DFT results

Crystal & Symmetry & System & Functional & Remark & Result \\
\hline
Cs$_2$Pb$_2$I$_3$Br$_3$ & #25 & - & PBEsol & - & hole effective mass (harmonic mean over directions) 0.142 m_0 \\
CdHg$_3$Zn$_2$O$_6$ & #156 & at 9 GPa & rSCAN & - & volume per atom 14.0 Å^3/atom \\
Hg$_2$SSe & #115 & -0.5% equibiaxial strain in (001) & MACE-MPA-0 (machine-learned potential) & - & volume per atom 29.0 Å^3/atom \\
Au4C2N3F3 & P-62m & - & PET-MAD-S 1.6 (machine-learned potential) & doubtful: it includes the strain energy of another functional's geometry & heat of formation 0.45 eV per atom \\
In$_2$GaAl$_2$P$_5$ & #8 & -3% equibiaxial strain in (001) & PBE & - & hole effective mass (harmonic mean over directions) 0.256 m_0; strain energy E$_s$ 17.07 meV per atom; average in-plane stress (tensile positive) -4.080 GPa \\
ZrTiN$_2$ & #166 & - & PBE & - & heat of formation -1.70 eV per atom \\
NaGaI$_4$ & - & 2D sheet & PBEsol & - & calculated E$_g$ 1.02 eV \\
NbWS$_3$Te & #156 & +3% (0001) biaxial strain, out-of-plane dimension fixed & r2SCAN+rVV10 & - & density of states within about 0.2 eV of the Fermi energy 0.706 states/eV per atom \\